{"compound": "Al₂As₂InSb", "space_group": "I4̄m2", "method": "DFT (PBEsol)", "bulk modulus [GPa]": 60}
{"compound": "AlGaO₃", "space_group": "R3m", "system": "under biaxial strain of +0.5% in the (0001) plane", "method": "rev-vdW-DF2", "lowest optical phonon at the zone centre (negative if imaginary) [cm⁻¹]": 119.4}
{"compound": "Br₃Sc", "space_group": "Pm3̄m", "method": "DFT (r2SCAN)", "density [g/cm³]": 3.210, "mean distance to the nearest neighbour [Å]": 2.640, "lattice constant a [Å]": 5.281, "mean distance from the Br site to its 2 nearest neighbours [Å]": 2.640, "experiment": "Br3Sc (R-3): density 3.91 g/cm³ (293 K)"}
{"compound": "ZrHfC2", "space_group": "P-6m2", "method": "DFT-LDA", "volume [Å³ per atom]": 12.2}
{"compound": "WC-type NV", "space_group": "P6̄m2", "method": "RPBE+SOC", "remark": "doubtful", "density of states within about 0.2 eV of the Fermi level [states/eV per atom]": 0.158}
{"compound": "CVW", "space_group": "I4̄m2", "method": "DFT (PBEsol)", "formation energy [eV per atom]": -0.23}
{"compound": "AgMo₃", "space_group": "Pm3̄m", "method": "PET-OMAD-S (machine-learned potential)", "volume [Å³ per atom]": 15.4}
{"compound": "ordered Mg₀.₇₅Zn₀.₂₅S", "space_group": "P4̄3m", "method": "optB88-vdW", "volume [Å³ per atom]": 22.7}